First-principles data

With r²SCAN, we obtain for the Mg-Zr-Ti compound MgZr3Ti (C2/m) an energy of formation of 0.0 eV/atom.
With r²SCAN, we obtain for the manganese iron arsenide MnFeAs4 (P2/m) an elastic constant (C11) of 234 GPa, an elastic constant (C12) of 79.7 GPa, an elastic constant (C13) of 56.2 GPa, an elastic constant (C22) of 129 GPa, an elastic constant (C23) of 33.1 GPa and an elastic constant (C33) of 258 GPa.